Task: estimate the HSE06 on r²SCAN+rVV10 geometries result for an isolated slab with 2 metal-atom layers built from bulk P42/nmc HfO₂ in the (110) orientation (indexed with a = 3.6 Å, b = 3.6 Å, c = 5.2 Å, no adsorbates, symmetry imposed) (remark: not checked against measurements).
Answer: parent-crystal ΔE vs. bulk monoclinic (P21/c) 154.7 meV per cation